* Ca<sub>3</sub>NP [Pm-3m]: HSE06 computed band-gap energy 1.63 eV
* MnSe<sub>2</sub>Zn [R3m]: r²SCAN computed band-gap energy 1.72 eV
* SiS [Pnma]: r2SCAN+rVV10 computed band-gap energy 0.00 eV
* As<sub>4</sub>S<sub>8</sub>Si [F-43m]: HSE06 computed band-gap energy 1.61 eV